Calculated properties

We ran RPBE on rescaled r2SCAN geometries on the Ru_Cu-N_i pair in CuAl2 (I4/mcm, #140) (theta-phase crystal structure, 96 atomic sites per supercell) (remark: not checked against measurements; only an order of magnitude, with no vibrational entropy) and found that its common logarithm of the equilibrium pair formation constant at 100 °C (pairs over the product of unbound solutes, each normalised per host atom, at infinite dilution) is 2.7 and its common logarithm of the equilibrium pair formation constant at 400 °C (pairs over the product of unbound solutes, each normalised per host atom, at infinite dilution) is 2.2.